Calculated properties

At the DFT-LDA level, Ni replacing Al in Pt3Al (space group No. 140) (25% Ni substitution) shows a density of electronic states g(E) within roughly 0.4 eV on either side of the Fermi level of 0.915 states/eV per atom, an electron spin polarization in an energy window around EF of -9.26 %, a total spin magnetic moment of the cell of 0.810 μB and a maximum local spin moment of 0.466 μB.
According to PET-OMat-S (machine-learned potential), In2Cu2Hf2SeS5 (space group Pm) has a heat of formation of -0.9 eV per atom.
According to optB88-vdW, FeAl6 (space group No. 63) has a density of electronic states g(E) within roughly 0.4 eV on either side of the Fermi level of 0.339 states/eV per atom.
According to SevenNet-l3i5 (machine-learned potential), NbCrGaC (space group No. 186) has a G_Hill of 59.16 GPa, a Hill-averaged Young's modulus of 158.9 GPa, a C11 of 248.0 GPa, a C12 of 139.8 GPa, a C13 of 126.1 GPa and a C33 of 235.8 GPa.
According to DFT-LDA, K3InBr4 (space group No. 139) has a V/N of 32 Å3/atom.
At the HSEsol level, ZrRh2 (space group No. 62) shows a calculated electronic band gap of 0.0 eV.
At the SG4 level, a neutral Si monovacancy (site 1 of 8) in Sn3Ge3Si8 (space group No. 1) (42-site supercell, all Δμ = 0 relative to the elemental phases) (remark: doubtful: it includes the strain energy of another functional's geometry) shows an E_form of 2.9 eV.
According to HSE06 hybrid DFT, a (110) slab of LaAgCu (space group No. 12) (film thickness 7.7 Å) (remark: doubtful: it includes the strain energy of another functional's geometry) has a γ_surf of 1.1 J/m2.